Calculated properties

Crystal; Space group; Functional; Mass per unit volume [g/cm3]; E_hull (compound itself excluded from the hull) [meV per atom]; Cohesive energy [eV per atom]
monoclinic K2HfAs6O12; P21/c, monoclinic; r2SCAN; 3.65; -4; 4.61